## Cd2HF3 (space group Pn-3m)
GGA-PBE results
remark: doubtful: it includes the strain energy of another functional's geometry
ΔH_mix relative to CdF₂ (Fm3̄m) and CdH₂ (Fm3̄m): -2.822 meV per atom

## Cd2 F1 H3 (space group Pn3̄m, no. 224)
GGA-PBEsol results
remark: doubtful: it includes the strain energy of another functional's geometry
ΔH_mix relative to CdF₂ (Fm3̄m) and CdH₂ (Fm3̄m): 0.874 meV per atom